Formula	System	Method	Remark	Result
SiO2 on a Si(001) substrate (model #3)	Si dangling bond (backed by three Si, a centre of the Pb family) with added S near the interface, 0.9 Å into the Si from interface 1	TASK	one site in one model; one charge is only metastable; a lower structure may be missing; the passivant also bonds to other atoms; its rebonding leaves an atom further out short of a bond; the same calculation in HSE06 missed its lab check	thermodynamic transition level ε(+1/0) relative to the Si valence band maximum -0.09 eV; thermodynamic transition level ε(0/-1) relative to the Si valence band maximum 1.06 eV
interstitial O near the interfaces of the HfO2/SiO2 stack on Si(110)	0.4 Å into the Si from interface 1, the upper (110) face of Si against SiO2, bonded to 2 Si at charge 0, bonded to 2 Si at charge -2	HSE06	one site in one model; one charge is only metastable; its depth differs with its charge; this method missed its lab check	thermodynamic transition level ε(0/-2) relative to the Si valence band maximum 1.91 eV; energy from the 0/-2 defect level up to the conduction band minimum of silicon -0.78 eV; thermodynamic transition level ε(0/-2) relative to the valence band maximum of amorphous SiO2 5.44 eV; thermodynamic transition level (0/-2), energy below the conduction band minimum of amorphous SiO2 2.03 eV; thermodynamic transition level ε(0/-2) relative to the valence band maximum of amorphous HfO2 4.76 eV; thermodynamic transition level (0/-2), energy below the conduction band minimum of amorphous HfO2 0.79 eV